Within MACE-MPA-0 (machine-learned potential), a neutral Na vacancy in NaH (Fm-3m) (54-atom cell, H-rich) is found to have a defect formation energy of 0.64 eV. Neutral antisite Si on the vanadium sublattice in tetragonal VNi2Si3 (P-4m2, #115) (pure-element reservoirs, 24-atom supercell) was studied in hybrid DFT (HSE06) (remark: doubtful: it includes the strain energy of another functional's geometry), where its defect formation energy equals -0.79 eV. Within hybrid DFT (HSE06), the neutral Ta vacancy (site 2 of 3) in orthorhombic Ta3NbW2Ru2 (Pmm2, #25) (pure-element reservoirs, 32-atom supercell) (remark: doubtful: it includes the strain energy of another functional's geometry) is found to have a defect formation energy of 4.99 eV. The neutral Nb vacancy (site 2 of 4) in trigonal Nb2CN (P3m1, #156) (pure-element reservoirs, 32-atom supercell) was studied in DFT (PBEsol), where its defect formation energy equals 3.27 eV. Within DFT (r2SCAN), a neutral Tl vacancy in Tl2PdBr4 (P4/mmm) (28-atom cell, from the pure elements) is found to have a defect formation energy of 2.46 eV. Within DFT (r2SCAN), the neutral C vacancy in trigonal KAg3CdC6N6 (P312, #149) (pure-element reservoirs, 34-atom supercell) (remark: doubtful: it relaxed to a cell whose proportions differ from the given one's by over 8%) is found to have a defect formation energy of 3.35 eV. The neutral O vacancy (site 2 of 3) in monoclinic ordered Sn0.25Ge0.75O2 (C2/m, #12) (pure-element reservoirs, 36-atom supercell) was studied in DFT (r2SCAN), where its defect formation energy equals 4.25 eV. A neutral O interstitial in Ga6N2PAs3 (P1) (24-atom cell, from the pure elements) was studied in MACE-MPA-0 (machine-learned potential), where its defect formation energy equals -1.97 eV.